monoclinic ZrO2 (P21/c), C on O's site next to Ca on Zr's site, charge -1, spin 1/2, on the O site with 3 Zr at a mean 2.09 Å, about C1 symmetry, nucleus: Ca with 6 O at 2.21 to 2.42 Å, part of the defect, 2.99 Å from the atom with the most spin by r²SCAN on HSE06 geometries => quadrupole coupling eQVzz/h of ⁴³Ca -3.75 MHz, net spin on the atom (in its Voronoi cell) -0.001 electrons